Simulation summary

Ag6MgF8 (R-3, rhombohedral), hole carriers by r2SCAN + SOC (remark: The undoped crystal's own electrons and holes change the coefficient by 10 μV/K or more up to 10¹⁸ per cm³ at 600 K and up to 10²⁰ at 900 K, and the second set's often at heavier doping and lower temperature too. Those values, of which some even have their sign reversed, hang on the gap, and on giving electrons and holes the same relaxation time. r2SCAN usually makes a gap too narrow. HSE06 gives these bands a gap of 2.28 eV; The holes are so heavy that they may hop rather than move in bands, which the calculation assumes) => maximum power factor divided by relaxation time at 300 K 4.1 ×10¹⁰ W/(m K² s), maximum power factor divided by relaxation time at 600 K 4.0 ×10¹⁰ W/(m K² s), maximum power factor divided by relaxation time at 900 K 3.8 ×10¹⁰ W/(m K² s)
HfNiGe (F-43m) by DFT (r2SCAN) (remark: signs depend on the cell's orientation) => e14 0.53 C/m2
BaSbO(BO3) (Pnma, orthorhombic), hole carriers by r2SCAN + SOC => S at carrier concentration 1e+18 cm⁻³ and T = 600 K 790 uV/K, S at carrier concentration 1e+19 cm⁻³ and T = 600 K 591 uV/K, S at carrier concentration 1e+20 cm⁻³ and T = 600 K 392 uV/K, S at carrier concentration 1e+21 cm⁻³ and T = 600 K 190 uV/K
GeSb2Te4 (Pbam, orthorhombic) by r2SCAN + SOC (remark: The undoped crystal's own electrons and holes change the coefficient by 10 μV/K or more up to 10¹⁸ per cm³ at 300 K, up to 10²⁰ at 600 K and up to 10²⁰ at 900 K, and the second set's often at heavier doping and lower temperature too. Those values, of which some even have their sign reversed, hang on the gap, and on giving electrons and holes the same relaxation time. r2SCAN usually makes a gap too narrow. HSE06 gives these bands a gap of 0.38 eV) => Seebeck coefficient S of the undoped material at 300 K -22 uV/K, Seebeck coefficient S of the undoped material at 600 K -18 uV/K, Seebeck coefficient S of the undoped material at 900 K -23 uV/K
Cu2In2SeS3 (C2, monoclinic) by HSE06 + SOC => 600 K conductivity-to-relaxation-time ratio (undoped) 0.00014 ×10¹⁸ per Ω m s, 900 K conductivity-to-relaxation-time ratio (undoped) 0.0090 ×10¹⁸ per Ω m s
AuGeP (C2, monoclinic) by DFT (r2SCAN) (remark: signs depend on the cell's orientation) => frequency-doubling coefficient d23 -249 pm/V, frequency-doubling coefficient d16 89.7 pm/V, frequency-doubling coefficient d22 68.5 pm/V, frequency-doubling coefficient d14 12.2 pm/V
KV3O8 (P21/m), electrons by r2SCAN + SOC => S at carrier concentration 1e+18 cm⁻³ and T = 600 K -712 uV/K, S at carrier concentration 1e+19 cm⁻³ and T = 600 K -514 uV/K, S at carrier concentration 1e+20 cm⁻³ and T = 600 K -315 uV/K, S at carrier concentration 1e+21 cm⁻³ and T = 600 K -118 uV/K
AgCd2GaS4 (I-42m), electrons by r2SCAN + SOC => S at carrier concentration 1e+18 cm⁻³ and T = 900 K -415 uV/K, S at carrier concentration 1e+19 cm⁻³ and T = 900 K -225 uV/K, S at carrier concentration 1e+20 cm⁻³ and T = 900 K -82 uV/K
ZnInAlS4 (I-4, tetragonal), at a temperature of 600 K by DFT (r2SCAN) => cubic-to-harmonic force ratio in percent at classical thermal displacements 26, percent 4-phonon contribution to τ⁻¹ of heat-carrying phonons 16, percentage of lattice thermal conductivity from wave-like tunnelling 3
SrZrSe3 (Pnma, orthorhombic) by r2SCAN+rVV10 => calculated lowest direct bandgap 0.39 eV
CaCu2O2 (I41/amd, tetragonal), hole carriers by HSE06 + SOC => S at carrier concentration 1e+18 cm⁻³ and T = 600 K 786 uV/K, S at carrier concentration 1e+19 cm⁻³ and T = 600 K 587 uV/K, S at carrier concentration 1e+20 cm⁻³ and T = 600 K 390 uV/K, S at carrier concentration 1e+21 cm⁻³ and T = 600 K 204 uV/K
Sr2CoTaO6 (Fm-3m, cubic), negative charge carriers (e⁻) by r2SCAN+U + SOC => S at carrier concentration 1e+18 cm⁻³ and T = 600 K -732 uV/K, S at carrier concentration 1e+19 cm⁻³ and T = 600 K -534 uV/K, S at carrier concentration 1e+20 cm⁻³ and T = 600 K -336 uV/K, S at carrier concentration 1e+21 cm⁻³ and T = 600 K -143 uV/K
type-I clathrate Si (Pm-3n) by hybrid DFT (HSE06) => ε_inf 9.04, index of refraction 3.01, birefringence magnitude 0.000, sub-gap reflectivity R 0.251, electronic dipole polarizability 4.00 Å³ per formula unit; vs measured: Si (Fd-3m): electronic permittivity = 11.7 (from n squared), refractive index = 3.48 (at 1550 nm)
α-AgSbS2 (C2/c, monoclinic) by DFT (r2SCAN) => largest ω_LO among the polar modes 336 1/cm
AgGaSnSe4 (I-4, tetragonal) by r2SCAN+rVV10 and r2SCAN => highest thickness-shear piezoelectric coupling K² 1.8 %, maximum clamped-film piezoelectric constant e_31,f 0.22 C/m2, highest figure of merit for piezoelectric energy harvesting 0.5 GPa
TiV3O8 (Cc, monoclinic) by hybrid DFT (HSE06) => ε_inf 5.33, index of refraction 2.31, birefringence magnitude 0.095, sub-gap reflectivity R 0.156, electronic dipole polarizability 19.6 Å³ per formula unit